DFT results

When a (110)-cut slab of MnPtCuAl (approximately 11 Å thick) is calculated with PBEsol, the work function φ is 4.69 eV. When the (11-20) surface of SrZn2P2 (P-3m1) (6.1 Å film) is calculated with HSE06, the average distance from each atom to its closest neighbor is 2.518 angstrom, the distance between the top and bottom atomic planes of the slab is 4.285 angstrom and the smallest interatomic separation is 2.375 angstrom. When Y4Al2O (I4/mmm) is calculated with MACE-MPA-0 (machine-learned potential), the GH is 29.15 GPa, the Young's modulus (Voigt–Reuss–Hill average) is 75.77 GPa, the elastic constant C11 is 125.3 GPa, the elastic constant C12 is 52.35 GPa, the elastic constant C13 is 36.26 GPa and the elastic constant C33 is 83.66 GPa. We ran TM on a Ni(As)⁰ center in NiBiAsO5 (P-1, No. 2) (32-atom supercell) and found that its computed HOMO-LUMO gap is 0.168 eV. We ran optPBE-vdW on a Rh(Y)⁰ center in YSc2Rh3 (P4/mmm, No. 123) (24-atom supercell) and found that its N(E) within ~0.4 eV of EF is 0.594 states/eV per atom. We ran HSE06 on Ge substituting for Al (site 2 of 7) in Al7P3As4 (R3m) (1 in 21) (remark: doubtful: it includes the strain energy of another functional's geometry) and found that its energy of substitution is 2.34 eV. We ran r2SCAN on a V(Mg)⁰ center (site 1 of 3) in Mg3CdZn3O7 (Cm, No. 8) (28-atom simulation cell, with respect to the elemental phases) and found that its defect formation energy is 8.68 eV. We ran PBEsol+SOC on hexagonal hafnium diboride and found that its N(E) within ~0.4 eV of EF is 0.097 states/eV per atom. When the Ba2Y2Bi2S (100) surface (I4/mmm, No. 139) (thickness t = 12.9 Å) is calculated with r2SCAN, the work function φ is 2.61 eV. When a Nb(Zr) center in Zr6BI12 (R-3, No. 148) (1 of 12 replaced) is calculated with HSE06 (remark: doubtful: the average over energy may be far from the value at the Fermi level itself, and can even change the other way), the N(E) within ~0.4 eV of EF is 0.135 states/eV per atom. When a Sn(Al) center (site 1 of 2) in In2AlAs3 (Pm, No. 6) (1 of 4 replaced) is calculated with HSE06, the computed largest gap near EF is 0.510 eV and the computed HOMO-LUMO gap is 0.000 eV. We ran HSE06 on ZnBi2F8 (C2/m, No. 12) and found that its computed largest gap near EF is 6.201 eV and its computed HOMO-LUMO gap is 6.201 eV. We ran PBEsol on In3AlAs4 (P3m1) and found that its E_f is -0.23 eV per atom. We ran r2SCAN on BaPb3Ti2Nb2O12 (I4mm, No. 107) and found that its N(E) within ~0.4 eV of EF is 0.249 states/eV per atom and its mixing energy relative to Pb2TiNbO6 and Ba2TiNbO6 in the P4/mmm structure is -2.236 meV atom⁻¹. We ran PBEsol on SrPbCa2Zn2S6 (Amm2, No. 38) and found that its E_f is -1.40 eV per atom. We ran PBEsol on FeRu2Ir8 (Cm, No. 8) (remark: not the ground state) and found that its ρ is 19.84 g/cm3, its average distance from each atom to its closest neighbor is 2.658 angstrom, its lattice constant a is 8.488 angstrom, its length of lattice vector b is 3.796 angstrom, its cell length c is 9.669 angstrom and its interaxial angle β in the conventional cell is 105.3 degrees. We ran PBEsol on a neutral Cd interstitial in Cs2KCdF6 (C2/m) (30-atom cell) and found that its N(E) within ~0.4 eV of EF is 0.385 states/eV per atom. When a neutral Nb interstitial in YNb2Ru3 (P4/mmm) (24-atom cell) is calculated with r2SCAN+D3(BJ), the N(E) within ~0.4 eV of EF is 0.735 states/eV per atom. We ran PBEsol on the (11-20) surface of Ni5Cu (P-6m2) (3.7 Å film) and found that its computed electronic band gap is 0.00 eV. When a two-dimensional (2D) nanosheet of Ti3Te2 (I4/mmm, No. 139) (1-layer-thick film) is calculated with r2SCAN+rVV10 (remark: doubtful: it includes the strain energy of another functional's geometry), the E_f is -0.57 eV per atom. When a Ge(Ga) center (site 2 of 8) in ordered GaSe0.625S0.375 (P3m1, No. 156) (1 of 24 replaced) is calculated with LDA (remark: doubtful), the net magnetic moment of the simulation cell (spin only) is 0.250 Bohr magnetons and the highest spin moment of any atom is 0.055 Bohr magnetons. When the TiTaMo4 (010) surface (Cmmm, No. 65) (thickness t = 19.1 Å) is calculated with r2SCAN, the N(E) within ~0.2 eV of EF is 1.004 states/eV per atom. When a neutral Zn vacancy (site 3 of 3) in Mg3Cd2Zn3O8 (Cm) (32-atom cell) is calculated with PBEsol, the net magnetic moment of the simulation cell (spin only) is 1.999 Bohr magnetons and the highest spin moment of any atom is 0.465 Bohr magnetons. We ran HSE06 on a neutral Pt-on-Cu antisite (next to 3 Au, 3 Cu and 6 Pt) in Pt3Au2Cu4 (C2/m) (36-atom cell) and found that its N(E) within ~0.4 eV of EF is 0.290 states/eV per atom.